Computed values

## V3Mo2 (R-3m)
MS-B86bl results
remark: doubtful: it includes the strain energy of another functional's geometry
formation energy: -0.13 eV/atom

## intermetallic Pd3CuGa2 (Ibam)
PBEsol results
formation energy: -0.51 eV/atom